1. rhombohedral AlNiBi$_{2}$O$_{6}$ (R3, rhombohedral): PET-OMat-S (machine-learned potential) polycrystalline shear modulus in the Voigt-Reuss-Hill approximation 61.13 GPa, Young's modulus E in the Hill approximation 155.3 GPa, C$_{11}$ 235.2 GPa, C$_{12}$ 109.2 GPa, C$_{13}$ 58.52 GPa, C$_{33}$ 143.8 GPa